DFT-LDA predicts that InGaPSb (Pmm2) (remark: doubtful: it includes the strain energy of another functional's geometry) has a ΔE_f of -0.12 eV per atom. r²SCAN gives YAlN2 (P-6m2) a ΔE_f of -1.23 eV per atom. GGA-PBE predicts that Zr2Mn12As7 (P-6) has a ΔE_f of -0.34 eV per atom. DFT-LDA predicts that TiNbV2N4 (P3m1) has a ΔE_f of -1.55 eV per atom. DFT-LDA predicts that Ga3Pb (Pm-3m) (remark: doubtful: it includes the strain energy of another functional's geometry) has a ΔE_f of 0.15 eV per atom. r²SCAN predicts that Pd2Ru2GeSi (P-6m2) has a ΔE_f of -0.15 eV per atom. TPSS gives InGa5AsSb5 (Cm) (remark: doubtful: it includes the strain energy of another functional's geometry) a ΔE_f of -0.13 eV per atom. rev-vdW-DF2 predicts that ZrMoTe4 (P-6m2) has a ΔE_f of -0.47 eV per atom.